Pt(111) with one Pt atom 2.3 Å below the surface replaced by N, N does not stay on-site when relaxed
functional: rev-vdW-DF2
remark: metastable, as the impurity lies over 1 eV lower away from the site
z(N) − z(top atoms of clean surface): -1.70 angstrom
N displacement from the ideal lattice site: 1.40 angstrom
r(N–nearest Pt): 1.92 angstrom
N Bader charge: -0.49 e
max. host atom displacement: 0.28 angstrom

transition state for N penetration into the Al-terminated RuAl(100) surface, most weakly bound N adatom at a coverage of 9.8 atoms/nm² (7 per cell), the rest remaining adsorbed, between its most stable surface site and its most stable subsurface site within 2.15 Å of the surface
functional: rev-vdW-DF2
z(N) − z(top atoms of clean surface): -1.17 angstrom
r(N–nearest Ru): 1.79 angstrom
r(N–nearest Al): 2.13 angstrom
shortest distance from this nitrogen atom to another nitrogen atom of the layer: 3.44 angstrom
N Bader charge: -1.60 e

transition state for N penetration into the Mo(110) surface, most weakly bound N adatom at a coverage of 10.7 atoms/nm² (6 per cell), the rest remaining adsorbed, between its most stable surface site and its most stable subsurface site within 2.15 Å of the surface
functional: rev-vdW-DF2
remark: the saddle leads to a state with another adatom moved
z(N) − z(top atoms of clean surface): -0.82 angstrom
r(N–nearest Mo): 2.00 angstrom
shortest distance from this nitrogen atom to another nitrogen atom of the layer: 2.63 angstrom
N Bader charge: -1.32 e

N in place of one Si atom in the top plane of the Si-terminated IrSi(011) surface, axes b < a < c
functional: rev-vdW-DF2
z(N) − z(top atoms of clean surface): 0.16 angstrom
N displacement from the ideal lattice site: 0.69 angstrom
r(N–nearest Ir): 1.88 angstrom
N Bader charge: -0.66 e
max. host atom displacement: 0.26 angstrom

N in place of one Al atom in the top plane of the Al(111) surface, N relaxes off the site
functional: rev-vdW-DF2
remark: in this small cell a structure with slid planes lies lower
z(N) − z(top atoms of clean surface): -1.67 angstrom
N displacement from the ideal lattice site: 1.67 angstrom
r(N–nearest Al): 1.85 angstrom
N Bader charge: -2.17 e
max. host atom displacement: 0.21 angstrom

atomic N on the Ta(110) surface, 1.6 N atoms/nm², most stable site
functional: rev-vdW-DF2
z(N) − z(top atoms of clean surface): 0.27 angstrom
r(N–nearest Ta): 2.02 angstrom
N Bader charge: -1.58 e

atomic N on the Ru(0001) surface, the most weakly bound atom of an adsorbed layer of 10.5 N atoms/nm² (6 per cell), with the others left on the surface, most stable site
functional: rev-vdW-DF2
remark: metastable, as a structure with two adatoms bonded lies lower
z(N) − z(top atoms of clean surface): 1.24 angstrom
r(N–nearest Ru): 1.93 angstrom
shortest distance from this nitrogen atom to another nitrogen atom of the layer: 2.71 angstrom
N Bader charge: -0.69 e

surface-bound N atom on a slab of NiSi(111) with Ni and Si in the top layer, axes b < a < c, the most weakly bound atom of an adsorbed layer of 5.2 N atoms/nm² (4 per cell), with the others left on the surface, most stable site
functional: rev-vdW-DF2
remark: the layer reconstructs the surface, and other reconstructions may be lower
z(N) − z(top atoms of clean surface): 0.55 angstrom
r(N–nearest Si): 1.79 angstrom
shortest distance from this nitrogen atom to another nitrogen atom of the layer: 3.07 angstrom
N Bader charge: -2.11 e

N_Zr defect 1.1 Å beneath the Si-terminated (021) surface of ZrSi2, axes c < a < b, N relaxes off the site
functional: rev-vdW-DF2
remark: metastable, as a structure with a displaced host atom lies lower
z(N) − z(top atoms of clean surface): 0.29 angstrom
N displacement from the ideal lattice site: 2.39 angstrom
r(N–nearest Si): 1.73 angstrom
N Bader charge: -2.00 e
max. host atom displacement: 0.35 angstrom

atomic N on the Si-terminated tetragonal MoSi2(112) surface, lowest-energy site at a coverage of 1.2 N/nm²
functional: rev-vdW-DF2
z(N) − z(top atoms of clean surface): 0.49 angstrom
r(N–nearest Si): 1.72 angstrom
N Bader charge: -1.91 e

Rh(110) with one Rh atom 4.0 Å below the surface replaced by N, N does not stay on-site when relaxed
functional: rev-vdW-DF2
z(N) − z(top atoms of clean surface): -2.47 angstrom
N displacement from the ideal lattice site: 2.03 angstrom
r(N–nearest Rh): 1.96 angstrom
N Bader charge: -0.77 e
max. host atom displacement: 0.15 angstrom

N in place of one Co atom 4.3 Å below the Co/Si-terminated CoSi(100) surface, N relaxes off the site
functional: rev-vdW-DF2
z(N) − z(top atoms of clean surface): -5.02 angstrom
N displacement from the ideal lattice site: 1.09 angstrom
r(N–nearest Si): 1.76 angstrom
r(N–nearest Co): 1.96 angstrom
N Bader charge: -2.03 e
max. host atom displacement: 0.25 angstrom

transition state for diffusion of N into the Al-terminated θ-CuAl2(001) surface, most weakly bound N adatom at a coverage of 5.5 atoms/nm² (4 per cell), the rest remaining adsorbed, between its most stable surface site and its most stable subsurface site within 2.15 Å of the surface
functional: rev-vdW-DF2
remark: the saddle leads to a state with a displaced host atom
z(N) − z(top atoms of clean surface): -0.65 angstrom
r(N–nearest Al): 1.88 angstrom
r(N–nearest Cu): 1.99 angstrom
shortest distance from this nitrogen atom to another nitrogen atom of the layer: 2.72 angstrom
N Bader charge: -2.11 e

Cu(110) with one Cu atom 3.7 Å below the surface replaced by N, N does not stay on-site when relaxed
functional: rev-vdW-DF2
z(N) − z(top atoms of clean surface): -4.88 angstrom
N displacement from the ideal lattice site: 1.65 angstrom
r(N–nearest Cu): 1.90 angstrom
N Bader charge: -1.03 e
max. host atom displacement: 0.15 angstrom

N in place of one Al atom 5.7 Å below the Al-terminated NiAl(100) surface, N relaxes off the site
functional: rev-vdW-DF2
remark: run without spin, though it may be magnetic
z(N) − z(top atoms of clean surface): -4.06 angstrom
N displacement from the ideal lattice site: 2.30 angstrom
r(N–nearest Ni): 1.87 angstrom
r(N–nearest Al): 1.88 angstrom
N Bader charge: -1.98 e
max. host atom displacement: 0.41 angstrom

N absorbed interstitially just under the Si-terminated TaSi2(10-12) surface, N coverage of 1.0 atoms/nm², most favorable site 2.15 to 4.3 Å beneath the surface
functional: rev-vdW-DF2
z(N) − z(top atoms of clean surface): -3.31 angstrom
r(N–nearest Si): 1.77 angstrom
N Bader charge: -2.05 e